DFT results

ωB97X-D3(BJ) predicts that the gas-phase protonolysis TS for Al(CH3)2Cl + CH3CH2OH → Al(CH3CH2O)(CH3)Cl + CH4 (on the singlet potential energy surface) has a length of the Al-C bond being cleaved of 2.11 angstrom, a bond order (Mayer) of the Al–C bond undergoing cleavage of 0.68, a length of the H-O bond being cleaved of 1.21 angstrom, a bond order (Mayer) of the H–O bond undergoing cleavage of 0.43, a distance between the Al and O atoms of the bond being made of 1.84 angstrom and a Mayer's bond order for the nascent aluminum-oxygen bond of 0.69.
ωB97X-D3(BJ) gives the transition state of the gas-phase ligand exchange Ru(CH2CHCH2)2(cod) + AlCl3 → Ru(CH2CHCH2)(cod)Cl + Al(CH2CHCH2)Cl2 (singlet path, step 1 of 2; cod: 1,5-cyclooctadiene) an aluminum–carbon distance for the bond that the reaction forms of 2.05 angstrom and a Mayer bond order (MBO) of the Al–C bond created during the reaction of 0.80.
ωB97X-D3(BJ) predicts that the product complex of the gas-phase ligand exchange Ti(CH3)Cl3 + Al(N(CH3)2)3 → Ti(N(CH3)2)Cl3 + Al(N(CH3)2)2(CH3) (singlet state) has an aluminum–carbon distance for the bond that the reaction forms of 1.95 angstrom and a Mayer bond order (MBO) of the Al–C bond created during the reaction of 1.15.
ωB97X-D3(BJ) gives the gas-phase protonolysis TS for Al(CH3)2F + HF → Al(CH3)F2 + CH4 (on the singlet potential energy surface) a length of the Al-C bond being cleaved of 2.04 angstrom, a bond order (Mayer) of the Al–C bond undergoing cleavage of 0.82, a length of the H-F bond being cleaved of 1.05 angstrom, a bond order (Mayer) of the H–F bond undergoing cleavage of 0.62, a distance between the Al and F atoms of the bond being made of 1.95 angstrom and a Mayer's bond order for the nascent aluminum-fluorine bond of 0.45.
ωB97X-D3(BJ) predicts that the transition state of the gas-phase ligand exchange Ti(CH3)2Cp2 + AlCl3 → Ti(CH3)2CpCl + AlCpCl2 (singlet path, step 1 of 2) has an aluminum–carbon distance for the bond that the reaction forms of 2.10 angstrom and a Mayer bond order (MBO) of the Al–C bond created during the reaction of 0.68.
ωB97X-D3(BJ) predicts that an intermediate of the gas-phase ligand exchange Rh(CH2CHCH2)3 + Al(N(CH3)2)3 → Rh(CH2CHCH2)2(N(CH3)2) + Al(CH2CHCH2)(N(CH3)2)2 (singlet, with both the old and the new bonds) has an aluminum–carbon distance for the bond that the reaction forms of 2.03 angstrom and a Mayer bond order (MBO) of the Al–C bond created during the reaction of 1.01.
ωB97X-D3(BJ) gives the transition state of the gas-phase ligand exchange Hf(N(CH3)2)3Cp + AlH3 → HfH(N(CH3)2)3 + AlH2Cp (step 1 of the 2-step singlet mechanism) an aluminum–carbon distance for the bond that the reaction forms of 2.19 angstrom and a Mayer bond order (MBO) of the Al–C bond created during the reaction of 0.53.
ωB97X-D3(BJ) gives the reactant complex of the gas-phase ligand exchange Mo(CH2CHCH2)Cp(CO)2 + Al(C2H5)3 → Mo(C2H5)Cp(CO)2 + Al(CH2CHCH2)(C2H5)2 (singlet state) an aluminum–carbon distance for the bond that the reaction forms of 2.58 angstrom and a Mayer bond order (MBO) of the Al–C bond created during the reaction of 0.32.
ωB97X-D3(BJ) predicts that the transition state of the gas-phase ligand exchange CoCp2 + Al(CH3)3 → Co(CH3)Cp + Al(CH3)2Cp (quartet path, step 1 of 2) has an aluminum–carbon distance for the bond that the reaction forms of 2.47 angstrom and a Mayer bond order (MBO) of the Al–C bond created during the reaction of 0.34.
ωB97X-D3(BJ) predicts that the reactant adduct in the vapor-phase ligand-exchange step Ti(CH3)Cl3 + AlCl3 → TiCl4 + Al(CH3)Cl2 (singlet state) has an aluminum–carbon distance for the bond that the reaction forms of 4.00 angstrom and a Mayer bond order (MBO) of the Al–C bond created during the reaction of 0.00.
ωB97X-D3(BJ) predicts that the gas-phase reactant complex of AlH(CH3)2 + CH3C(O)OH -> AlH(CH3C(O)O)(CH3) + CH4 (protolysis) (singlet state) has a length of the Al–C bond that is cleaved in the reaction of 2.01 angstrom, a Mayer bond order (MBO) of the Al–C bond cleaved during the reaction of 0.91, a length of the H–O bond that is cleaved in the reaction of 1.00 angstrom, a Mayer bond order (MBO) of the H–O bond cleaved during the reaction of 0.87, an aluminum–oxygen distance for the bond that the reaction forms of 1.97 angstrom and a Mayer bond order (MBO) of the Al–O bond created during the reaction of 0.49.